Calculated properties

Task: estimate the PBEsol+DMFT at 600 K with a fixed double counting, paramagnetic result for Ti6CN2 (P42/mnm, no. 136).
Answer: band gap of the paramagnetic state from DMFT 0.0 eV, mass enhancement m*/m from DFT+DMFT 1.17, Sommerfeld coefficient γ per formula unit from DMFT 11.9 mJ/(mol K²), instantaneous local moment from dynamical mean-field theory 1.572 μB and DMFT local moment m_loc on long timescales 0.09 μB

Task: estimate the r²SCAN+DMFT at 600 K with a fixed double counting, paramagnetic result for MnCo6Al5 (Cmmm, no. 65).
Answer: band gap of the paramagnetic state from DMFT 0.0 eV, maximum instantaneous local moment along a single axis (DMFT) 3.54 μB and maximum persistent local moment μ_loc (one Cartesian component, paramagnetic DMFT) 3.34 μB

Task: estimate the r²SCAN+DMFT at 600 K with a fixed double counting, paramagnetic result for Mn8Ge (I4/mmm) (double counting: fixed, bands: r2scan, kelvin: 600).
Answer: band gap of the paramagnetic state from DMFT 0.0 eV, maximum persistent local moment μ_loc (one Cartesian component, paramagnetic DMFT) 3.07 μB and maximum instantaneous local moment along a single axis (DMFT) 3.37 μB

Q: What does PBEsol+DMFT at 600 K with a fixed double counting, paramagnetic give for Fe5Ir (Cmmm)?
A: The band gap of the paramagnetic state from DMFT is 0.0 eV, the maximum instantaneous local moment along a single axis (DMFT) is 2.58 μB and the maximum persistent local moment μ_loc (one Cartesian component, paramagnetic DMFT) is 2.22 μB.

Task: estimate the r²SCAN+DMFT at 600 K with a fixed double counting, paramagnetic result for V5Si3N (P63/mcm, no. 193).
Answer: band gap of the paramagnetic state from DMFT 0.0 eV, mass enhancement m*/m from DFT+DMFT 1.25, Sommerfeld coefficient γ per formula unit from DMFT 18.1 mJ/(mol K²), maximum instantaneous local moment along a single axis (DMFT) 1.80 μB and maximum persistent local moment μ_loc (one Cartesian component, paramagnetic DMFT) 0.19 μB

Q: What does r²SCAN+DMFT at 600 K with a fixed double counting, paramagnetic give for L12 Fe3Pt (Pm-3m, no. 221) (double counting: fixed, bands: r2scan, kelvin: 600)?
A: The band gap of the paramagnetic state from DMFT is 0.0 eV, the DMFT local moment m_loc on long timescales is 1.90 μB and the instantaneous local moment from dynamical mean-field theory is 2.467 μB.

Task: estimate the PBEsol+DMFT at 600 K with a fixed double counting, paramagnetic result for ZrTa2C3 (Immm, no. 71).
Answer: band gap of the paramagnetic state from DMFT 0.0 eV, mass enhancement m*/m from DFT+DMFT 1.03, Sommerfeld coefficient γ per formula unit from DMFT 4.2 mJ/(mol K²), instantaneous local moment from dynamical mean-field theory 1.615 μB and DMFT local moment m_loc on long timescales 0.03 μB

Task: estimate the r²SCAN+DMFT at 600 K with a fixed double counting, paramagnetic result for ZrNi3P2 (C2/m, no. 12) (double counting: fixed, bands: r2scan, kelvin: 600).
Answer: band gap of the paramagnetic state from DMFT 0.0 eV and mass enhancement m*/m from DFT+DMFT 1.17

Q: What does r²SCAN+DMFT at 600 K with a fixed double counting, paramagnetic give for Ti10Al3Sb3 (P-62m)?
A: The band gap of the paramagnetic state from DMFT is 0.0 eV, the mass enhancement m*/m from DFT+DMFT is 1.24, the Sommerfeld coefficient γ per formula unit from DMFT is 31.0 mJ/(mol K²), the maximum instantaneous local moment along a single axis (DMFT) is 1.65 μB and the maximum persistent local moment μ_loc (one Cartesian component, paramagnetic DMFT) is 0.18 μB.

Task: estimate the PBEsol+DMFT at 600 K with a fixed double counting, paramagnetic result for Fe7Ga (I4/mmm, no. 139).
Answer: band gap of the paramagnetic state from DMFT 0.0 eV, maximum instantaneous local moment along a single axis (DMFT) 2.62 μB and maximum persistent local moment μ_loc (one Cartesian component, paramagnetic DMFT) 2.33 μB

Q: What does r²SCAN+DMFT at 600 K with a fixed double counting, paramagnetic give for TaW3 (Fm-3m, no. 225)?
A: The band gap of the paramagnetic state from DMFT is 0.0 eV, the mass enhancement m*/m from DFT+DMFT is 1.05, the instantaneous local moment from dynamical mean-field theory is 1.696 μB and the DMFT local moment m_loc on long timescales is 0.04 μB.

Q: What does r²SCAN+DMFT at 600 K with a fixed double counting, paramagnetic give for Ti3MoIr2 (Cmmm, no. 65)?
A: The band gap of the paramagnetic state from DMFT is 0.0 eV, the mass enhancement m*/m from DFT+DMFT is 1.07, the Sommerfeld coefficient γ per formula unit from DMFT is 5.3 mJ/(mol K²), the instantaneous local moment from dynamical mean-field theory is 1.671 μB and the DMFT local moment m_loc on long timescales is 0.06 μB.

Task: estimate the PBEsol+DMFT at 600 K with a fixed double counting, paramagnetic result for Nb3Ni3C (Fd-3m, no. 227).
Answer: band gap of the paramagnetic state from DMFT 0.0 eV, mass enhancement m*/m from DFT+DMFT 1.26, Sommerfeld coefficient γ per formula unit from DMFT 27.3 mJ/(mol K²), instantaneous local moment from dynamical mean-field theory 1.714 μB and DMFT local moment m_loc on long timescales 0.13 μB

Q: What does r²SCAN+DMFT at 600 K with U = 6.1 eV and a fixed double counting, paramagnetic give for Zr4MnCu (I422, no. 97) (u: 6.1, double counting: fixed, bands: r2scan, kelvin: 600)?
A: The band gap of the paramagnetic state from DMFT is 0.0 eV, the maximum persistent local moment μ_loc (one Cartesian component, paramagnetic DMFT) is 1.49 μB and the maximum instantaneous local moment along a single axis (DMFT) is 2.44 μB.

Task: estimate the r²SCAN+DMFT at 600 K with a fixed double counting, paramagnetic result for Fe5Ga3 (Cmmm).
Answer: band gap of the paramagnetic state from DMFT 0.0 eV, maximum instantaneous local moment along a single axis (DMFT) 2.39 μB and maximum persistent local moment μ_loc (one Cartesian component, paramagnetic DMFT) 1.96 μB

Q: What does PBEsol+DMFT at 600 K with a fixed double counting, paramagnetic give for Fe3Co (P-6m2, no. 187)?
A: The band gap of the paramagnetic state from DMFT is 0.0 eV, the mass enhancement m*/m from DFT+DMFT is 2.99, the Sommerfeld coefficient γ per formula unit from DMFT is 62.0 mJ/(mol K²), the maximum instantaneous local moment along a single axis (DMFT) is 2.30 μB and the maximum persistent local moment μ_loc (one Cartesian component, paramagnetic DMFT) is 1.54 μB.

Q: What does PBEsol+DMFT at 600 K with a fixed double counting, paramagnetic give for orthorhombic MnNiGe?
A: The band gap of the paramagnetic state from DMFT is 0.0 eV, the maximum instantaneous local moment along a single axis (DMFT) is 3.38 μB and the maximum persistent local moment μ_loc (one Cartesian component, paramagnetic DMFT) is 3.14 μB.

Task: estimate the r²SCAN+DMFT at 600 K with a fixed double counting, paramagnetic result for VCr2C2 (Cmcm, no. 63).
Answer: band gap of the paramagnetic state from DMFT 0.0 eV, mass enhancement m*/m from DFT+DMFT 1.35, Sommerfeld coefficient γ per formula unit from DMFT 13.2 mJ/(mol K²) and instantaneous local moment from dynamical mean-field theory 1.984 μB

Task: estimate the r²SCAN+DMFT at 600 K with a fixed double counting, paramagnetic result for CoNi (R-3m).
Answer: band gap of the paramagnetic state from DMFT 0.0 eV, maximum instantaneous local moment along a single axis (DMFT) 1.57 μB and maximum persistent local moment μ_loc (one Cartesian component, paramagnetic DMFT) 0.69 μB

Task: estimate the r²SCAN+DMFT at 600 K with a fixed double counting, paramagnetic result for Sr2NiZn (R3m) (double counting: fixed, bands: r2scan, kelvin: 600).
Answer: band gap of the paramagnetic state from DMFT 0.0 eV, mass enhancement m*/m from DFT+DMFT 1.04, Sommerfeld coefficient γ per formula unit from DMFT 5.7 mJ/(mol K²), maximum persistent local moment μ_loc (one Cartesian component, paramagnetic DMFT) 0.02 μB and maximum instantaneous local moment along a single axis (DMFT) 0.80 μB

Q: What does r²SCAN+DMFT at 600 K with a fixed double counting, paramagnetic give for Ti2TaSi2 (P4/mbm, no. 127)?
A: The band gap of the paramagnetic state from DMFT is 0.0 eV, the mass enhancement m*/m from DFT+DMFT is 1.10, the Sommerfeld coefficient γ per formula unit from DMFT is 5.2 mJ/(mol K²), the maximum instantaneous local moment along a single axis (DMFT) is 1.60 μB and the maximum persistent local moment μ_loc (one Cartesian component, paramagnetic DMFT) is 0.10 μB.

Task: estimate the r²SCAN+DMFT at 600 K with a fixed double counting, paramagnetic result for Mn2CoAl (F-43m, no. 216) (double counting: fixed, bands: r2scan, kelvin: 600).
Answer: band gap of the paramagnetic state from DMFT 0.0 eV, maximum persistent local moment μ_loc (one Cartesian component, paramagnetic DMFT) 2.45 μB and maximum instantaneous local moment along a single axis (DMFT) 2.91 μB

Task: estimate the r²SCAN+DMFT at 600 K with a fixed double counting, paramagnetic result for Zr6Co16Ge7 (Fm-3m, no. 225).
Answer: band gap of the paramagnetic state from DMFT 0.0 eV, mass enhancement m*/m from DFT+DMFT 1.43, Sommerfeld coefficient γ per formula unit from DMFT 88.8 mJ/(mol K²), maximum instantaneous local moment along a single axis (DMFT) 1.41 μB and maximum persistent local moment μ_loc (one Cartesian component, paramagnetic DMFT) 0.26 μB

Q: What does r²SCAN+DMFT at 600 K with a fixed double counting, paramagnetic give for ThNi2 (P6/mmm, no. 191)?
A: The band gap of the paramagnetic state from DMFT is 0.0 eV, the mass enhancement m*/m from DFT+DMFT is 1.15, the Sommerfeld coefficient γ per formula unit from DMFT is 7.1 mJ/(mol K²), the instantaneous local moment from dynamical mean-field theory is 0.984 μB and the DMFT local moment m_loc on long timescales is 0.05 μB.

Task: estimate the PBEsol+DMFT at 600 K with a fixed double counting, paramagnetic result for Ti4C3O (R-3m, no. 166).
Answer: band gap of the paramagnetic state from DMFT 0.0 eV, mass enhancement m*/m from DFT+DMFT 1.14, Sommerfeld coefficient γ per formula unit from DMFT 8.2 mJ/(mol K²), instantaneous local moment from dynamical mean-field theory 1.514 μB and DMFT local moment m_loc on long timescales 0.09 μB

Task: estimate the PBEsol+DMFT at 600 K, paramagnetic result for Li3Ni5O10 (P1, no. 1) (double counting: following, kelvin: 600).
Answer: band gap of the paramagnetic state from DMFT 0.5 eV, maximum persistent local moment μ_loc (one Cartesian component, paramagnetic DMFT) 1.80 μB and maximum instantaneous local moment along a single axis (DMFT) 1.86 μB

Q: What does r²SCAN+DMFT at 600 K with a fixed double counting, paramagnetic give for MnCoAl2 (I4/mmm, no. 139) (double counting: fixed, bands: r2scan, kelvin: 600)?
A: The band gap of the paramagnetic state from DMFT is 0.0 eV, the DMFT local moment m_loc on long timescales is 1.72 μB and the maximum instantaneous local moment along a single axis (DMFT) is 2.33 μB.

Q: What does PBEsol+DMFT at 600 K with U = 10 eV, paramagnetic give for cadmium manganite (I41/amd, no. 141) (u: 10.0, double counting: following, bands: pbesol, kelvin: 600)?
A: The band gap of the paramagnetic state from DMFT is 2.7 eV, the maximum persistent local moment μ_loc (one Cartesian component, paramagnetic DMFT) is 3.93 μB and the maximum instantaneous local moment along a single axis (DMFT) is 4.00 μB.

Q: What does r²SCAN+DMFT at 600 K with a fixed double counting, paramagnetic give for La12Co6Cu (Im-3, no. 204)?
A: The band gap of the paramagnetic state from DMFT is 0.0 eV, the mass enhancement m*/m from DFT+DMFT is 1.12, the Sommerfeld coefficient γ per formula unit from DMFT is 53.8 mJ/(mol K²), the maximum instantaneous local moment along a single axis (DMFT) is 1.41 μB and the maximum persistent local moment μ_loc (one Cartesian component, paramagnetic DMFT) is 0.12 μB.

Q: What does r²SCAN+DMFT at 600 K with U = 8.3 eV, J = 0.7 eV and a fixed double counting, paramagnetic give for chromium monosilicide (P213, no. 198) (u: 8.3, j: 0.7, double counting: fixed, bands: r2scan, kelvin: 600)?
A: The band gap of the paramagnetic state from DMFT is 0.0 eV, the maximum persistent local moment μ_loc (one Cartesian component, paramagnetic DMFT) is 0.79 μB and the maximum instantaneous local moment along a single axis (DMFT) is 2.12 μB.
Measurements on CrSi (P213) find a band gap of 0 eV (metallic, no gap).

Task: estimate the r²SCAN+DMFT at 300 K with a fixed double counting, paramagnetic result for NdCo9Ga4 (I4/mcm, no. 140) (double counting: fixed, bands: r2scan, kelvin: 300) (remark: 4f levels left out; 4f moments left out).
Answer: band gap of the paramagnetic state from DMFT 0.0 eV, maximum persistent local moment μ_loc (one Cartesian component, paramagnetic DMFT) 0.35 μB and maximum instantaneous local moment along a single axis (DMFT) 1.50 μB

Q: What does PBEsol+DMFT at 600 K with a fixed double counting, paramagnetic give for ScVMo (Imma, no. 74)?
A: The band gap of the paramagnetic state from DMFT is 0.0 eV, the mass enhancement m*/m from DFT+DMFT is 1.30, the Sommerfeld coefficient γ per formula unit from DMFT is 21.2 mJ/(mol K²), the maximum instantaneous local moment along a single axis (DMFT) is 2.02 μB and the maximum persistent local moment μ_loc (one Cartesian component, paramagnetic DMFT) is 0.60 μB.